Task: estimate the RPBE on r2SCAN geometries result for dissolved Si in TiC (Fm-3m) (rich limits set by the pure elements or spontaneous vacancies, ignoring other compounds) (remark: the same calculation in r2SCAN missed its lab check).
Answer: activation energy for C-vacancy-mediated diffusion at equilibrium under Ti-rich conditions, referenced to the most stable site 1.83 eV and C-rich equilibrium activation enthalpy of diffusion via V_C, with its most stable site as the zero of energy 3.07 eV